First-principles data

At the binary-encounter-Bethe (BEB) theory on Hartree-Fock orbitals with an ωB97M-V threshold level, gaseous Al(SiMe3)Cl (name: chloro(trimethylsilyl)aluminium) (remark: not checked against measurements) shows a total electron ionization cross section at 8 eV of 0.323 Å², a total electron ionization cross section at 10 eV of 0.857 Å², a total electron ionization cross section at 12 eV of 1.56 Å², a total electron ionization cross section at 15 eV of 3.63 Å², a total electron ionization cross section at 20 eV of 8.21 Å² and a total electron ionization cross section at 30 eV of 14.1 Å².

According to r2SCAN-D4//ωB97X-D3(BJ), dissociative electron attachment to gas-phase IrBr(CO) yielding Ir(CO)⁻ + Br (remark: not checked against measurements) has a 0 K thermochemical limit for the reaction of 1.72 eV.

At the r2SCAN on r2SCAN+rVV10 geometries level, a C atom (bonded to H and 2 N; C-N 1.33 to 1.35 Å) of intact adsorbed 1,2,4-triazole on Ru(0001), with a full layer of H in fcc hollows (coverage 0.99 per nm²) shows a ground-state partial charge on C from Bader analysis of 1.08 e, a Bader charge on C in the core-hole state, including the charge of the hole of -0.26 e and a change in adsorbate Bader electron population from the ground state to the core-hole state (overestimates electron transfer) of 0.62.

According to rev-vdW-DF2//r2SCAN+rVV10, the reaction O-H* + MgCp2 → O-Mg(C5H5)* + CpH (first ligand exchange) on hydroxylated MgO (111) surface carrying 13.1 bridging OH per square nanometre (0.91 nm² cell) (remark: r2SCAN+rVV10 missed its lab check on barriers; a higher saddle may lie on the way; crowded by its periodic images) has an activation barrier relative to the adsorbed state of 0.82 eV, a transition-state energy relative to the separated reactants of -0.62 eV, a backward barrier from the adsorbed products of 0.55 eV and an effective energy barrier including the desorption step (largest climb from any state to any later state) of 0.82 eV.

According to r2SCAN (VASP), Sb substituting for As at the (111) coherent twin boundary in gallium arsenide (GaAs) [F-43m] (a rotation twin, charge 0) (remark: not checked against measurements; no larger than its uncertainty) has a change in the fault energy per 1% of sites (of the As sites, estimated for a dilute random solution) of 0.0 mJ/m².

At the transition-state theory on rev-vdW-DF2//r2SCAN+rVV10 level, the reaction C5H5* → C5H4* + H* (ligand's decomposition on a metal; following CpH → C5H5* + H) on pristine Ir(111) surface (1.02 nm² cell) shows a log10 of the rate coefficient for crossing the barrier, in s⁻¹, at 100 °C of -1.0, a log10 of the rate coefficient for crossing the barrier, in s⁻¹, at 200 °C of 2.1, a log10 of the rate coefficient for crossing the barrier, in s⁻¹, at 300 °C of 4.1 and a log10 of the rate coefficient for crossing the barrier, in s⁻¹, at 400 °C of 5.5.

At the rev-vdW-DF2//r2SCAN+rVV10 level, the reaction BH3(g) → BH2* + H* (dissociative adsorption) at the two atoms of one dimer (bare Si and bare Si) on clean Si(001)-2×1 with one As atom just underneath the site (2.36 nm² cell) (remark: r2SCAN+rVV10 missed its lab check on barriers) shows an activation barrier relative to the adsorbed state of 0.08 eV, a transition-state energy relative to the separated reactants of -1.68 eV and a reverse barrier of 0.06 eV.

According to r2SCAN+rVV10, the reaction Si-O + HF → Si-F + H-O of one molecule with one Si-O bond in BSG oxide with a 4:15 B-to-Si atomic ratio (simulation cell Si30B8O72) (at one 1.63 Å bond picked as typical, with the attacked Si bonded to 4 O, and the leaving O to 2 Si at an angle of 126° to the bond) (remark: this method missed its lab check on reaction energies; the glass is a bond-switching model) has a ΔG_rxn (25 °C, each gas at 1 bar) of 0.72 eV, a ΔG_rxn (400 °C, each gas at 1 bar) of 1.28 eV and a ΔG_rxn (900 °C, each gas at 1 bar) of 1.99 eV.

According to r2SCAN+rVV10, SiH2I2 adsorbed on the clean TiN(100) surface (coverage 0.86 per nm², intact) (remark: partly dissociated, with a bond stretched by over 18%) has a shortest bond from adsorbate I to surface Ti of 2.85 Å, a shortest bond from adsorbate Si to surface Ti of 2.66 Å, a largest change in I-Si bond length on adsorption of 0.481 Å and a largest change in Si-H bond length on adsorption of 0.017 Å.

According to ωB97X-D3(BJ), gaseous Ru(CO)3(PH3)⁺ (doublet, cation of: tricarbonyl(phosphine)ruthenium) has a zero point energy (ZPE) of 1.455 eV.

At the r2SCAN+rVV10 level, single Bi atom on free-standing monolayer 1H-WSe2 with a single W vacancy (remark: this method missed its lab check) shows a maximum binding energy over all sites, relative to the free atom (positive = bound) of 3.05 eV, a transition-state energy for penetration relative to the free atom of -0.64 eV, an adsorption energy at the most stable site relative to bulk Bi, negative if more stable than the bulk of -0.51 eV, a formation energy of the pass-through transition state, referenced to bulk Bi of 1.91 eV, an energy of the lowest-energy site referenced to the adatom on the pristine sheet of -2.76 eV and an ETS for penetration vs. adatom on the pristine sheet of -0.35 eV.

According to optB88-vdW//rev-vdW-DF2, SiFI3 bound to the silicon-terminated (10-11) face of hexagonal-phase MoSi2 (remark: the same calculation in rev-vdW-DF2 missed its lab check on binding energies) has a harmonic Gibbs free energy of adsorption at 10 Pa and 200 °C of 0.54 eV, a harmonic Gibbs free energy of adsorption at 10 Pa and 300 °C of 0.80 eV and a harmonic Gibbs free energy of adsorption at 10 Pa and 400 °C of 1.07 eV.

At the r2SCAN meta-GGA level, F_{C} in 4H-silicon carbide [P6_3mc] (4H polytype, charge +3, on the C site with 4 Si at 1.88 to 1.90 Å, atom: C with 4 Si at 1.81 to 1.94 Å, 3.2 Å from the defect) shows a ground-state q_Bader(C) of -2.71 e and a defect-induced change in the Bader charge on carbon of 0.02 e.

According to ωB97X-D3(BJ), gaseous SiMe3(CH2Ph)⁺ (doublet, cation of: (benzyl)trimethylsilane) has a maximum Hirshfeld spin population on a single CH3 ligand of 0.03 and a Hirshfeld spin population on the benzyl ligand of 0.86.

According to HSE06 hybrid DFT, H_{i} in cubic boron arsenide (in the lowest form on its migration path) (remark: not checked against measurements) has a lowest principal value of the force dipole tensor at defect charge q = -1, Fermi level at the top of the valence band (positive when it dilates the crystal) of 3.4 eV, a middle eigenvalue of the elastic dipole tensor, charge state -1, EF at the valence band maximum (positive for lattice expansion) of 3.4 eV and a highest elastic dipole principal value for the defect with charge -1, Fermi level at the top of the valence band (expansion positive) of 10.6 eV.

According to transition-state theory on r2SCAN+rVV10, the reaction N-H* + Ru(EtCp)2 → N-Ru(EtCp)* + EtCpH (Ru(EtCp)2 = bis(ethylcyclopentadienyl)ruthenium) at a full inhibitor layer of hexafluoroacetylacetone (enol) (bound by Hhfac + NH2* → C5HO2F6* + NH3; 1.7 per nm²), less one molecule per cell, on amorphous Si3N4 with 4.3 NH2 and 4.3 NH per 100 Å² of surface (1.16 nm² cell, gas at 10 Pa) (remark: not checked against measurements; its edge-sharing tetrahedra may be unusually reactive; one patch of a glass that a learned potential made; the slab has a lower form; with estimated vibrations) has an Arrhenius activation energy referenced to the adsorbed state at 250 °C of 2.52 eV, a log10(ν / s⁻¹) of the reaction out of the adsorbed state at 250 °C of 12.9, a log10 of the rate constant from the adsorbed state in s⁻¹ at 250 °C of -11.4, a lg(k_rev/s⁻¹), T = 250 °C of 5.7, an Ea,des of the gaseous product at 250 °C (Arrhenius) of 1.23 eV and a log10 of the pre-exponential factor for product desorption in s⁻¹ at 250 °C of 18.4.

At the r2SCAN-D4//ωB97X-D3(BJ) level, the gas-phase dissociative ionization e⁻ + GaCl2(StBu) → GaCl(StBu)⁺ + Cl + 2 e⁻ (remark: not checked against measurements) shows a 0 K thermochemical limit for the reaction of 11.23 eV.

According to ωB97M-V//ωB97X-D3(BJ), the gas-phase ion-pair formation e⁻ + Ta(NtBu)H2 → Ta(NtBu)H⁺ + H⁻ + e⁻ (remark: not checked against measurements) has a 0 K thermochemical limit for the reaction of 9.17 eV.

At the DFT (PBEsol) level, wurtzite Al0.75Sc0.25N with Si on 6.25% of the cation sites and compensating vacancies on 2.08% of the cation sites ((0001) film at -2% biaxial strain, one quasi-random Al32Sc12Si3N48 cell) (remark: not checked against measurements) shows a longitudinal sound velocity v33^D of 9.29 km/s.

According to PBEsol on r2SCAN+rVV10 geometries, I41/amd TiO2 (anatase) as a freestanding (112) slab 2 cation layers thick (bare) (remark: not checked against measurements; these methods wrongly put other TiO2 phases below rutile) has an excess energy of the underlying bulk polymorph over bulk rutile (P42/mnm) of -63.4 meV per cation.

At the r2SCAN meta-GGA level, bcc Mo(211) with one adsorbed N atom per cell (146 Å² surface cell) shows a mean interatomic distance of bonded Mo–N pairs linking added atoms and substrate of 1.98 Å.

At the RPBE on rescaled rev-vdW-DF2 geometries level, Ti in place of one Al atom 2.3 Å below the Al-terminated θ-CuAl2(001) surface (remark: the same calculation in rev-vdW-DF2 missed its lab check on pure metals) shows a formation energy of substitutional Ti on the Al site (referenced to the elemental solids) of -0.15 eV and a solute segregation energy (zero at the corresponding site 4.7 Å deep, negative where this site is more stable) of 0.13 eV.

At the r2SCAN meta-GGA level, an O atom (bonded to 5 In at 2.25 to 2.44 Å) in amorphous-phase In2O3 (defect-free, quenched sample 3) (remark: such values missed their lab check; a learned potential made the glass) shows a ¹⁷O quadrupolar coupling constant C_Q of 2.70 MHz and an electric-field-gradient (EFG) asymmetry η of 0.55.

At the B2GP-PLYP-D3(BJ)//ωB97X-D3(BJ) level, the electron-induced dipolar dissociation of gaseous SnFBr into Br⁻ and SnF⁺ (remark: not checked against measurements) shows a 0 K thermochemical limit for the reaction of 7.47 eV.

At the HSE06 on r2SCAN geometries level, an O atom (bonded to 4 In; 3.73 Å from the defect) at an O vacancy (charge 0; the missing O was bonded to 4 In; nearest metals In at 1.8 Å, In at 2.2 Å, In at 2.3 Å, In at 2.5 Å and In at 3.7 Å) in amorphous In-Ga-Zn-O (In:Ga:Zn = 5:1:3) (remark: such values missed their lab check; a learned potential made the glass) shows a ¹⁷O quadrupolar coupling constant C_Q of 0.95 MHz.

According to r2SCAN+rVV10, the reaction Si-N + NH3 → Si-NH2 + H-N of one molecule with one Si-N bond in Si52N56H16 supercell representing Si-rich amorphous SiN:H with 13 at% H (at one 1.75 Å bond picked as typical, with the attacked Si bonded to 4 N, and the leaving N to 3 Si at angles of 118° and 127° to the bond, in the product) (remark: the glass is a bond-switching model; the attacked bond doesn't fully break) has an interatomic distance from the attacked Si center to the leaving-group N of 1.94 Å, an interatomic distance from the attacked Si center to the N of the reacting molecule of 1.75 Å, a distance between the N of the molecule and the transferred H of 3.33 Å and a distance between the leaving-group nitrogen and the transferring hydrogen of 1.03 Å.

According to PBEsol + Boltzmann transport, CsCl-type ReTi (remark: the same calculation in r2SCAN missed its lab check) has a phonon-limited electrical resistivity at 295 K of 5.33 μΩ-cm, a phonon-limited electrical resistivity at 373 K of 6.99 μΩ-cm and a phonon-limited electrical resistivity at 673 K of 13.4 μΩ-cm.

According to r2SCAN+rVV10//rev-vdW-DF2, an acac overlayer on the mixed Ni/Si termination of NiSi(111) (1.54 nm² cell, acac: acetylacetonate) (remark: not checked against measurements; a forced packing, past saturation) has a mean formation energy per adsorbate at 3.2 per nm², referenced to CH4(g), H2O(g) and H2(g) of 4.31 eV.

At the PBE0-D3(BJ)//ωB97X-D3(BJ) level, the gas-phase ion-pair formation e⁻ + n-C4F9 → 1-C4F8⁺ + F⁻ + e⁻ (parent molecule: nonafluorobutyl radical) (remark: not checked against measurements) shows a 0 K thermochemical limit for the reaction of 9.38 eV.

At the CCSD(T)//ωB97X-D3(BJ) level, gaseous NbO(NH2)3 (name: triamidooxoniobium) (remark: not checked against measurements) shows a vertical detachment energy of the anion of 0.98 eV.

At the rev-vdW-DF2//r2SCAN+rVV10 level, the reaction Ge2H6(g) → Ge2H5* + H* (dissociative adsorption) at neighbouring atoms of two dimers in one row (bare Si and bare Si) on Si(001)-(2×1):H surface, apart from the reacting sites (2.36 nm² cell) (remark: r2SCAN+rVV10 missed its lab check on barriers; the saddle may be that of another motion) shows an activation barrier relative to the adsorbed state of -0.12 eV, a transition-state energy relative to the separated reactants of -0.57 eV, a reverse barrier of 2.15 eV and an overall kinetic barrier (largest cumulative energy climb between any state and a later one) of 0.00 eV.

According to DFT-LDA, wurtzite-phase AlN ((0001) film at 0% biaxial strain) (remark: not checked against measurements) has an a-axis length of 3.088 Å and a c of 4.944 Å.